Calculated properties

| compound | symmetry | case | functional | remark | result |
|---|---|---|---|---|---|
| NaAlSiSe4 | I-4 | - | HSE06 | - | calculated band gap 4.1 eV |
| C2N2Se | Cmce | at 8 GPa | r2SCAN+D3(BJ) | without LO-TO splitting | highest zone-center phonon frequency 2300 cm⁻¹ |
| MgH12TeO9 | R3 | - | r2SCAN | - | bulk modulus 37 GPa |
| La4PtSe3 | Cmmm | - | PET-OMAD-S (machine-learned potential) | - | lowest optical phonon at the zone centre (negative if imaginary) 37.92 cm⁻¹ |
| tetragonal Ag<sub>5</sub>PO<sub>4</sub>Te | P4/nmm, #129 | - | HSE06 | - | lattice constant a 7.077 Å; lattice constant c 7.415 Å; density 6.814 g/cm³; mean distance to the nearest neighbour 2.037 Å |
| tetragonal Mo<sub>2</sub>B | - | [001] axis strained uniaxially by +0.5% | vdW-DF3-opt1 | - | density of states within about 0.2 eV of the Fermi level 0.706 states/eV per atom |
| orthorhombic Sr<sub>2</sub>GeO<sub>4</sub> | Fddd, #70 | under uniaxial strain of +1.6% in the [100] direction, other dimensions fixed | PBEsol | - | calculated band gap 3.4 eV |
| Fe4Sb4Se3S | P1 | at 10 GPa | MS2 | - | calculated smallest direct gap 1.014 eV |